Calculated properties

compound  symmetry  case  method  result
tetragonal NbIr₃Al₂  P4/mmm  -  r2SCAN meta-GGA  DOS within ~0.2 eV of E_F 0.273 states/eV per atom; isotropic shear modulus μ (Hill approximation) 145.1 GPa; modulus of elasticity (Hill average) 367.8 GPa; elastic stiffness constant C11 467.0 GPa; elastic stiffness constant C12 144.2 GPa; elastic stiffness constant C13 181.5 GPa
Mn2AgSnS4  I-42m  -  DFT (PBEsol)  DOS within ~0.2 eV of E_F 0.558 states/eV per atom; largest on-site spin moment 3.640 μ_B
monoclinic Ag₇Au  C2/m  -  HISS  DOS within ~0.2 eV of E_F 0.200 states/eV per atom
A15 V3Sn  Pm-3n  -3.6% uniaxial strain along [111]  DFT-LDA  DOS within ~0.2 eV of E_F 1.451 states/eV per atom
tetragonal CaCoSb₂  P4/nmm  pressure: 8 GPa  OFR2  DOS within ~0.2 eV of E_F 0.505 states/eV per atom; spin polarization ratio near the Fermi energy 10.32 %; largest on-site spin moment 0.571 μ_B
cubic MnIrCoGe  F-43m  -  DFT (PBEsol)  DOS within ~0.2 eV of E_F 0.261 states/eV per atom; mean magnitude of the group velocity on the Fermi surface 5.828 10⁵ m/s; spin polarization ratio near the Fermi energy 96.93 %; isotropic shear modulus μ (Hill approximation) 75.26 GPa; modulus of elasticity (Hill average) 204.0 GPa; elastic stiffness constant C11 291.4 GPa
trigonal CoNi₄Al₅  P3m1  -  MN15-L  DOS within ~0.2 eV of E_F 0.630 states/eV per atom; spin polarization ratio near the Fermi energy -43.40 %; largest on-site spin moment 1.812 μ_B
trigonal ordered Sr₀.₂₅Ca₀.₇₅Au  P3m1  -  HSE06 hybrid DFT  DOS within ~0.2 eV of E_F 0.423 states/eV per atom; isotropic shear modulus μ (Hill approximation) 8.40 GPa; modulus of elasticity (Hill average) 22.81 GPa; elastic stiffness constant C11 66.52 GPa; elastic stiffness constant C12 48.19 GPa; elastic stiffness constant C13 19.35 GPa